First-principles data

At the r²SCAN level, AsIn2Y5 (Amm2) shows a formation enthalpy of -0.78 eV/atom.
At the r2SCAN+rVV10 level, F8H4K2Pd (P-1) shows a formation enthalpy of -2.03 eV/atom.
According to r2SCAN+rVV10, Bi3InS6 (R3m) has a formation enthalpy of -0.50 eV/atom.
At the r²SCAN level, Rh3Tc (R-3m) shows a formation enthalpy of -0.06 eV/atom.
According to r²SCAN, FeIr4Rh (Cmmm) has a formation enthalpy of -0.07 eV/atom.
According to r²SCAN, CaSnZn (P63mc) has a formation enthalpy of -0.59 eV/atom.
At the r2SCAN+rVV10 level, BaBi4CaMg4 (P2/m) shows a formation enthalpy of -0.73 eV/atom.
According to GGA-PBEsol, Cl4Li2Mg (Pc) has a formation enthalpy of -1.85 eV/atom.
At the optB86b-vdW level, I4NbORb (C2) shows a formation enthalpy of -1.23 eV/atom.
According to HSE06+D3, HfSe6Zr (Pm) has a formation enthalpy of -1.23 eV/atom.
According to HSE06, AgF4Li (C2/c) has a formation enthalpy of -1.73 eV/atom.
At the r²SCAN level, Li9NS3 (Pm-3m) shows a formation enthalpy of -1.18 eV/atom.